We ran LAK on Al₂MoTi₃ in P4/mmm, #123 (P = 4 GPa) and found that its volume is 16.1 Å³/atom.
When post-perovskite Fe₂O₃ in Cmcm, #63 is calculated with HSE, the largest spin moment on one atom is 4.224 μB. Measurements on Fe2O3 (α, corundum, R-3c) find an ordered moment of 5 μB (for Fe, approximate, neutron diffraction).
When Hf₃S₂Se₂Te₂ in P3m1, #156 is calculated with v2-sregTM, the density of states within about 0.2 eV of the Fermi level is 0.200 states/eV per atom.
We ran rev-vdW-DF2 on Sc₃SbSe₂Te₄ in Pm, #6 and found that its volume is 28.2 Å³/atom.